Simulation summary

Task: estimate the B3LYP-D4/C-PCM result for the third transition state in the aqueous cleavage of the Hf-O bond of Hf(OH)3-OY(OH)2(H2O) (a cluster model of doped or mixed HfO2) by H2O2 (keeping its O-O bond) (3 further explicit waters, etchant at 1 mol/L, a path on which the metal first binds the new group; at this point: Hf-O breaks).
Answer: internuclear distance of the scissile Hf–O bond to the leaving group 3.215 Å and imaginary frequency (absolute value) 64 cm-1

Task: estimate the optB88-vdW//rev-vdW-DF2 result for the formation of HCOO* and H* from HCOOH* on the Mo(321) slab with Cp preadsorbed at a surface density of 2.4 nm⁻² (1.67 nm² cell) (remark: the same calculation in rev-vdW-DF2 missed its lab check on clean surfaces' barriers; the layer has a lower arrangement that the search missed; the clean surface's cell may differ in width).
Answer: ΔEa,app (covered − clean), with gas-phase reference states -0.32 eV

Q: What does r2SCAN ΔSCF give for a Ga atom (with a share of the trapped electrons; neighbours O at 1.86, 1.90 and 1.91 Å; nearest metal In at 2.70 Å; 1.71 Å from the defect) at an O vacancy with one H 2.9 Å away (charge -1; as H on metal; the missing O was bonded to 2 In, 1 Ga and 1 Zn; the metals nearest to the vacant site are In at 1.4 Å, Ga at 1.7 Å, In at 2.5 Å, Zn at 2.5 Å and In at 3.6 Å) in amorphous oxide with a metal composition of In:Ga:Zn = 3:1:1 (remark: not checked against measurements; a learned potential made the glass; metals trap two of the electrons, and in HSE06 such forms are almost never as stable as charge +1; without the cell's charged background, about 0.2 eV higher per unit of positive charge)?
A: The Ga 2p binding energy relative to the average for gallium in the defect-free film is -0.54 eV.

Q: What does r2SCAN molecular dynamics give for the recoil ejection of F from the surface of Si(110) with singly terminated top-layer atoms (4.8 per nm² carrying F instead of H, any others keeping H) (kick along the outward normal to the F atom, which has 1 F-Si bond to the surface and lies 0.01 Å below the highest atom, 1.25 nm² cell at 0 K) (remark: this method missed its lab check on differences between elements' cohesive energies; from the kinematics of one elastic head-on hit from behind, so not a sputtering threshold)?
A: The min. He ion impact energy for threshold recoil is 12.2 eV, the min. Ne ion impact energy for threshold recoil is 7.02 eV, the min. Ar ion impact energy for threshold recoil is 8.03 eV, the min. Kr ion impact energy for threshold recoil is 11.6 eV, the min. Xe ion impact energy for threshold recoil is 15.9 eV and the minimum electron kinetic energy needed to reach the recoil threshold is 57.5 keV.

Task: estimate the DFT (r2SCAN) result for Al on Si's site next to interstitial K in α-quartz SiO2 (space group P3221) (charge 0).
Answer: atoms-in-molecules (AIM) charge of one oxygen atom 1.5 Å from the defect's center -1.62 e, atoms-in-molecules (AIM) charge of one oxygen atom 1.6 Å from the defect's center -1.61 e, atoms-in-molecules (AIM) charge of one oxygen atom 2.3 Å from the defect's center -1.62 e, q_Bader(Si) averaged over 2 atoms 2.8 Å from the defect center 3.22 e, q_Bader(O) averaged over 3 atoms 3.0 Å from the defect center -1.62 e and atoms-in-molecules (AIM) charge of one oxygen atom 3.3 Å from the defect's center -1.63 e

Q: What does rev-vdW-DF2 give for adsorbed O on Si-precovered (15.3 nm⁻²) Ni-terminated δ-Ni2Si(100) (cell axes ordered b < a < c) (1.05 nm² cell)?
A: The net QTAIM charge on the adsorbate is -1.62 e, the change in surface work function after adsorption is 0.05 eV and the highest adsorbate normal-mode frequency (harmonic approximation) is 621 cm-1.

Task: estimate the LAK on r2SCAN geometries result for an In atom (neighbours O at 2.08, 2.13, 2.17, 2.19, 2.42 and 2.44 Å; nearest metal In at 3.27 Å; 2.18 Å from the defect) at an O vacancy (charge +2; the missing O was bonded to 4 In; nearest metals In at 2.1 Å, In at 2.2 Å, In at 2.4 Å, In at 2.6 Å and In at 3.5 Å) in amorphous In-Ga oxide (In:Ga = 3:1) (remark: such values missed their lab check, which had only other elements; a learned potential made the glass; the structure isn't a minimum in HSE06).
Answer: ¹¹⁵In NQCC (C_Q) 296 MHz and asymmetry parameter of the nuclear quadrupole interaction 0.44

Q: What does HSE06 (partly with r2SCAN force constants) + T-matrix and Boltzmann transport give for As in an interstitial position (As_{i}) in aluminum nitride (AlN) (neutral, 1 unpaired electron, 1e20 defects/cm³, averaged over directions) (remark: the same calculation in r2SCAN missed its lab check; leaves out scattering by the defect's spin or reorientation)?
A: The phonon thermal conductivity kph at 300 K for a Casimir length of 20 nm is 24.2 W/(m·K), the phonon thermal conductivity kph at 300 K for a Casimir length of 100 nm is 43.3 W/(m·K) and the phonon thermal conductivity kph at 300 K for a Casimir length of 1000 nm is 62.7 W/(m·K).

Task: estimate the PBEsol + non-self-consistent spin-orbit coupling on rescaled r2SCAN geometries result for a free-standing 2.99 nm thick (111) film of HfN (space group Fm-3m) (23 atomic layers, both faces Hf-terminated, 300 K, current along [1-21]) (remark: not checked against measurements; a slightly lower magnetic state may exist).
Answer: width-normalized ballistic conductance at ΔEF = -0.2 eV 24.3 G₀/nm, width-normalized ballistic conductance at ΔEF = -0.1 eV 25.1 G₀/nm, width-normalized ballistic conductance at ΔEF = +0.1 eV 25.6 G₀/nm and width-normalized ballistic conductance at ΔEF = +0.2 eV 26.9 G₀/nm

Task: estimate the DFT (r2SCAN) result for nickel trialuminide (NiAl3) (space group Pnma) (cementite-type structure, axes c < a < b, in tension along [001], other stresses relaxed).
Answer: relative change in volume ΔV/V0 under 13.8% tensile strain 6.0 %, relative change in volume ΔV/V0 under 15% tensile strain 6.5 %, relative change in volume ΔV/V0 under 16.2% tensile strain 6.9 % and relative change in volume ΔV/V0 under 17.5% tensile strain 7.2 %

Task: estimate the optB88-vdW//rev-vdW-DF2 result for RuO3(OH)(ads) → RuO3(ads) + OH(ads) on mixed-terminated (Al/Ru) RuAl(110) (remark: the same calculation in rev-vdW-DF2 missed its lab check; further bonds break past the saddle).
Answer: Ea from the adsorbed reactant 0.08 eV

Task: estimate the r2SCAN+rVV10//rev-vdW-DF2 result for the splitting of AlH(CH3)2* into AlH(CH3)* and CH3* on the aluminum-terminated (110) face of Al3Ti already carrying 6.4 adsorbed iodine atoms per square nanometer (1.4 nm² cell) (remark: the same calculation in rev-vdW-DF2 missed its lab check on clean surfaces' barriers; the layer has a lower arrangement that the search missed; the surface itself rearranges; counts from the reactant's rearranged layer; any barrier to entering the layer is left out).
Answer: energy of the activated complex relative to the reactant in the gas phase -0.51 eV

Q: What does HSE06-D3(BJ)//r2SCAN+rVV10 give for the reaction Fe* + Cl* + Hhfac(g) → Fe(hfac)* + HCl(g) at a top Fe atom (originally bonded to 5 Cl) on FeCl2 (10-14) (1.50 nm² cell) (remark: not checked against measurements)?
A: The ligand uptake energy (negative = exothermic) is 0.45 eV.

Task: estimate the r2SCAN+rVV10 result for an isolated slab of 6 cation layers cleaved from bulk brookite TiO2 parallel to (010) (indexed on a 9.2 × 5.4 × 5.1 Å cell, with 5 H2O taken up on each face per 47 Å² cell) (remark: this method missed its lab check).
Answer: surface energy σ (mean of both faces, relative to the crystal and free H2O at 0 K) -0.61 J m⁻² and adsorption energy per H2O relative to the bare film (negative if favorable) -1.108 eV

Task: estimate the DFT (r2SCAN) result for an O atom (bonded to 2 In and 2 Zn; 3.62 Å from the defect) at interstitial H (charge +1; as a hydroxyl; nearest metals In at 2.6 Å, Zn at 2.6 Å, In at 2.7 Å, In at 2.7 Å and In at 3.0 Å) in indium zinc oxide (amorphous, 2 In per 1 Zn) (remark: not checked against measurements; a learned potential made the glass; includes a lasting rearrangement of the glass; without the cell's charged background, about 0.2 eV higher per unit of positive charge; with the core hole its sign may differ).
Answer: initial-state chemical shift of the O 1s binding energy from its mean in the defect-free film 0.58 eV and initial-state O 1s core-level shift (CLS) from the same atom's binding energy in the pristine structure 0.07 eV

Task: estimate the TASK result for interstitial O near the interface of Al2SiO5 on GaN(0001) (5.4 Å into the GaN from interface 2, the N face, (000-1), of GaN against Al2SiO5, bonded to 4 Ga at charge +2, bonded to 3 Ga at charge -2) (remark: one site in one model; includes a wider rearrangement of the stack; the defect moves or rebonds away from this site; the same calculation in HSE06 missed its lab check).
Answer: E(+2/+1) − EV, with EV of GaN 1.16 eV and E(+1/0) − EV, with EV of GaN 1.17 eV

Q: What does LC-ωPBE-D3(BJ)/SMD//B3LYP-D4 give for the aqueous cleavage of the Si-O bond of Si(NH2)(OH)2-OSiH3 (a cluster model of silicon oxynitride) by two HF (3 further explicit waters, etchant at 1 mol/L, its parts already together, associative path) (remark: this method missed its lab check)?
A: The Gibbs energy of the third reaction intermediate (adduct) minus the summed Gibbs energies of the individual reactants at 25 °C is -19.9 kJ mol⁻¹, the ΔG‡ of TS4 (Si–O bond scission) measured from the separated reactants at 25 °C is -8.5 kJ mol⁻¹ and the relative Gibbs energy of the post-reaction complex (25 °C, separated reactants as zero) is -49.7 kJ mol⁻¹.

Q: What does DFT (r2SCAN) give for an O atom (bonded to 1 In and 2 Ga; 3.24 Å from the defect) at an O vacancy (charge 0; the missing O was bonded to 1 In and 2 Ga; nearest metals Ga at 1.5 Å, In at 1.9 Å, Ga at 2.4 Å, In at 3.2 Å and Ga at 3.6 Å) in amorphous In-Ga oxide (In:Ga = 1:2) (remark: not checked against measurements; a learned potential made the glass; with the core hole its sign may differ)?
A: The initial-state chemical shift of the O 1s binding energy from its mean in the defect-free film is -0.38 eV and the initial-state O 1s core-level shift (CLS) from the same atom's binding energy in the pristine structure is -0.39 eV.

Q: What does PBEsol on rescaled r2SCAN geometries give for H in an interstitial position (H_{i}) in Nb4N3 (space group I4/mmm) (most stable site, H next to 6 Nb, H taken from H2 gas) (remark: not checked against measurements)?
A: The E_sol (no ZPE) is -0.89 eV and the energy of solution corrected for zero-point vibrations using r2SCAN frequencies is -0.87 eV.

Task: estimate the DFT (r2SCAN) result for a Br-for-P substitution (Br_{P}) in ordered In0.5Al0.5P (space group P-4m2).
Answer: minimum Br–Al interatomic distance in charge state +2 2.70 Å, distance of the Br atom from the lattice site, charge +2 0.01 Å, minimum Br–Al interatomic distance in charge state 0 2.46 Å and distance of the Br atom from the lattice site, charge 0 0.94 Å

Task: estimate the ωB97M-V/SMD//B3LYP-D4 result for the breaking of the Si-O bond in a cluster model of SiO2, Si(OSiH3)F2-OSiH3, on reaction with H3PO4 in the aqueous phase (3 further explicit waters, etchant at 1 mol/L, associative path) (remark: this method missed its lab check).
Answer: ΔEel (separated reactants → INT1 adduct) -45.1 kJ mol⁻¹, TS2 electronic energy (H transfer, vs. free reactants) -23.5 kJ mol⁻¹, electronic energy of the second reaction intermediate (adduct) measured from the reactants at infinite separation -28.8 kJ mol⁻¹ and third-intermediate (adduct) electronic energy relative to the reactants at infinite separation -22.0 kJ mol⁻¹

Q: What does optB88-vdW on rev-vdW-DF2 geometries give for an ordered monolayer of the sulfonic acid C18H38O3S (R-SO3H → RSO3* + H*, R = octadecyl, H* on a surface anion) on bare GaN(10-10) surface (3.04 molecules per nm², 1 per cell) (remark: this kind of calculation missed its lab check; such changes were mostly too negative)?
A: The surface-dipole contribution to the work function change on coating (vacuum-level step, no band bending) is -0.43 eV.

Q: What does HSE06 on r2SCAN geometries give for a Ga atom (bonded to 4 O; to 5 O without the defect; 2.50 Å from the defect) at interstitial H (charge +1; as a hydroxyl; nearest metals Ga at 2.5 Å, Ga at 2.5 Å, In at 2.8 Å, In at 2.8 Å and Ga at 3.2 Å) in a-InGaZnO4 (remark: such values missed their lab check; a learned potential made the glass; includes a lasting rearrangement of the glass)?
A: The ⁷¹Ga quadrupole coupling constant (C_Q) is -15.5 MHz.

Task: estimate the r2SCAN+rVV10 result for a rearranged, otherwise clean β-Si3N4(0001) slab with HF adsorbed at an areal density of 4.7 nm⁻² (1.50 nm² cell) (remark: a rebuilt layer, which a real surface needn't reach).
Answer: avg. Bader partial charge, added H on 1 N 0.42 e and mean length of the H-N bonds formed by added H with N coordination number 1 1.013 Å

Task: estimate the DFT (r2SCAN) result for Zr diffusion along the fcc Cu Σ3[1-10](112) STGB (remark: this method missed its lab check).
Answer: ΔE for moving the solute from its most stable bulk Cu site to the segregation site (negative = downhill) -0.71 eV

Q: What does PBEsol on HSE06 geometries give for an O vacancy (charge +2; 2.7 Å into the amorphous HfO2 from the interface; nearest its centre are O at 1.0 Å, Hf at 2.2 Å and Hf at 2.3 Å) in a stack of HfO2/Si(001) (remark: atoms' shifts narrowly missed their lab check; one small model of the interface; includes a wider rearrangement of the stack; atoms move off their sites)?
A: The initial-state O 1s binding energy shift due to the defect, for a single atom 1.0 Å from the defect centre is 0.40 eV, the initial-state Hf 4f binding energy shift due to the defect, for a single atom 2.2 Å from the defect centre is 0.46 eV, the initial-state Hf 4f binding energy shift due to the defect, for a single atom 2.3 Å from the defect centre is -0.08 eV, the initial-state contribution to the defect-induced O 1s binding-energy shift ΔEB of an individual atom 2.5 Å from the defect center (algebraically lower of 2 distinct shifts at that distance) is 0.54 eV, the initial-state O 1s BE shift due to the defect for the atom with the higher of 2 distinct values 2.5 Å from its center is 0.61 eV and the initial-state O 1s binding energy shift due to the defect, for a single atom 2.8 Å from the defect centre is 0.56 eV.

Task: estimate the hybrid DFT (HSE06) result for substitutional Si on an Hf site near the amorphous HfO2/amorphous In3GaZn2O8 interface (2.5 Å into the amorphous HfO2 from interface 1, at a site bonded to 8 O) (remark: one site in one model; this method missed its lab check).
Answer: a_iso (17O, atom with the most spin, q = +1) -86.7 MHz

Q: What does TASK on r2SCAN geometries give for InGaZnO4 (space group R3m) with 6.25% La substitution on the Ga sublattice (7.7×10²⁰ cm⁻³) (crystal with Ga and Zn in separate layers, periodic array of neutral dopants, at the undoped r2SCAN lattice, no spin-orbit coupling) (remark: the same calculation in HSE06 missed its lab check)?
A: The calculated shift in bandgap energy from the undoped to the doped crystal (host-like band edges) is 0.074 eV.

Task: estimate the DFT (r2SCAN) result for a Ga atom (bonded to 5 O; 3.87 Å from the defect) at an O vacancy (charge 0; the missing O was bonded to 4 In; nearest metals In at 1.6 Å, In at 2.2 Å, In at 2.2 Å, In at 2.6 Å and In at 3.6 Å) in amorphous In-Ga oxide (In:Ga = 2:1) (remark: not checked against measurements; a learned potential made the glass; with the core hole its sign may differ).
Answer: initial-state chemical shift of the Ga 1s binding energy from its mean in the defect-free film -0.56 eV and initial-state Ga 1s core-level shift (CLS) from the same atom's binding energy in the pristine structure 0.00 eV

Task: estimate the DFT (LDA) result for vacancy-compensated Be-doped Pca2₁ HfO2, Be on 3.12% of cation sites and vacancies on 1.56% of O sites ((001) film at 0% biaxial strain, one quasi-random Hf31BeO63 cell, uniform polarization reversal with oxygen crossing the cation planes, through Pbcm) (remark: not checked against measurements).
Answer: transition-state energy for polarization switching, relative to the initial polar state 162.9 meV per formula unit, energy of the switched state relative to the initial state, with the dopant sites unchanged 12.3 meV per formula unit and c-axis spontaneous polarization, half the polarization change on switching 70.0 μC cm⁻²

Q: What does r2SCAN+rVV10 give for polar orthorhombic (Pca21) ZrO2 with Sc on 6.25% of the cation sites and Mo on 3.12% of the cation sites (stress-free, one quasi-random Zr29Sc2MoO64 cell, uniform polarization reversal with oxygen crossing the cation planes, through Pbcm) (remark: this method missed its lab check; real films switch at far lower fields)?
A: The intrinsic coercive field from the maximum slope of the switching path, forward is 13.7 MV/cm and the intrinsic Ec from the steepest slope of the path (backward) is 13.7 MV/cm.

Q: What does HISS give for a Si DB (three C back bonds) with the DB atom replaced by Al near the interface of SiO2 on the (0001) and (000-1) faces of 4H-SiC (0.8 Å into the 4H-SiC from interface 1, the Si face, (0001), of 4H-SiC against SiO2) (remark: one site in one model; one charge is only metastable; the same calculation in HSE06 missed its lab check)?
A: The thermodynamic charge-state transition energy (0/-1) measured from the valence band top of 4H-SiC is 4.05 eV.